gas-phase reaction InHI2 → InHI + I | PBE0-D3(BJ) | d(In-I) to the leaving ligand in the reactant 2.649 Å | total bond order to the leaving ligand (Wiberg-Mayer analysis) 1.07 | relaxed force constant (1/compliance constant) of the scissile bond 150 N/m | net charge on the dissociating ligand in the undissociated reactant from Bader analysis -0.43 e | unrelaxed electronic dissociation energy 306 kJ mol⁻¹